full-Heusler VRu2Ga, (110) surface plane, 8.4 Å thin film / r2SCAN+SOC / specific surface energy 2.6 J/m^2
Al4 Co1 Ru3 (space group No. 139), (100) surface plane, 8.3 Å thin film / SevenNet-l3i5 (machine-learned potential) / specific surface energy 2.2 J/m^2
Co1 Ge4 Ir2 (space group No. 12), (001) surface plane, 11.1 Å thin film / r2SCAN+rVV10 (remark: doubtful: it includes the strain energy of another functional's geometry) / specific surface energy 1.7 J/m^2
Rh1 Sn1 Zn1 (space group No. 216), (110) surface plane, 8.6 Å thin film / GGA-PBEsol / specific surface energy 1.1 J/m^2
Ge1 La1 P1 Pd1 (space group No. 129), (100) surface plane, 8.3 Å thin film / r²SCAN / specific surface energy 1.2 J/m^2
Cl6 Rb1 W1 (space group No. 166), (11-20) surface plane, 9.5 Å thin film / GGA-PBEsol / specific surface energy 0.0 J/m^2
La4 Sr1 (space group No. 139), (110) surface plane, 7.8 Å thin film / optB88-vdW (remark: doubtful: it includes the strain energy of another functional's geometry) / specific surface energy 0.9 J/m^2
Cd1 Ge1 Na2 O4 (space group No. 82), (100) surface plane, 5.1 Å thin film / HSE (remark: doubtful: it includes the strain energy of another functional's geometry) / specific surface energy 0.8 J/m^2
In6 P1 Sb5 (space group No. 12), (100) surface plane, 12.9 Å thin film / SG4 (remark: doubtful: it includes the strain energy of another functional's geometry) / specific surface energy 0.5 J/m^2
La1 Ni2 Zn5 (space group No. 71), (010) surface plane, 3.6 Å thin film / PET-OMat-S (machine-learned potential) / specific surface energy 1.1 J/m^2
BaCu2Se2 (space group P-3m1), (11-20) surface, 6.3 Å film / GGA-PBEsol / specific surface energy 0.3 J/m^2
Fe7 Si1 (space group No. 139), (100) surface plane, 3.9 Å thin film / PET-OMat-S (machine-learned potential) / specific surface energy 2.4 J/m^2
Ni1 Si1 Ta1 (space group No. 62), (100) surface plane, 12.3 Å thin film / HSE (remark: doubtful: it includes the strain energy of another functional's geometry) / specific surface energy 3.2 J/m^2
Al1 Mn2 W1 (space group No. 225), (110) surface plane, 6.2 Å thin film / GGA-PBEsol / specific surface energy 2.9 J/m^2
Pt4Cu3Al3 (space group P3m1), (11-20) surface, 6.2 Å film / PET-OMat-S (machine-learned potential) / specific surface energy 1.2 J/m^2
Sc5RhGa4 (space group P4/mmm), (110) surface, 9.3 Å film / r2SCAN+SOC (remark: doubtful: it includes the strain energy of another functional's geometry) / specific surface energy 1.3 J/m^2
Ti2CoNi2Si4 (space group P3m1), (11-20) surface, 5.8 Å film / SevenNet-0 (machine-learned potential) / specific surface energy 1.5 J/m^2
Cd3 S3 Te1 Zn1 (space group No. 8), (010) surface plane, 4.1 Å thin film / GGA-PBEsol / specific surface energy 0.3 J/m^2
Co8 W1 (space group No. 139), (001) surface plane, 5.2 Å thin film / HSE (remark: doubtful: it includes the strain energy of another functional's geometry) / specific surface energy 1.9 J/m^2
Mo3 Nb1 V1 (space group No. 63), (110) surface plane, 8.5 Å thin film / PET-MAD-S 1.6 (machine-learned potential) / specific surface energy 3.0 J/m^2
chalcopyrite GaAlAs2, (110) surface plane, 18.0 Å thin film / mBEEF (remark: doubtful: it includes the strain energy of another functional's geometry) / specific surface energy 0.8 J/m^2
LaNiCuGa (space group R3m), (11-20) surface, 4.2 Å film / GGA-PBEsol / specific surface energy 1.4 J/m^2
K2 Pd1 Te2 (space group No. 71), (100) surface plane, 10.0 Å thin film / GGA-PBEsol / specific surface energy 0.6 J/m^2
Hf2 N4 Ti1 Zr1 (space group No. 12), (010) surface plane, 4.7 Å thin film / DFT-LDA (remark: doubtful: it includes the strain energy of another functional's geometry) / specific surface energy 3.4 J/m^2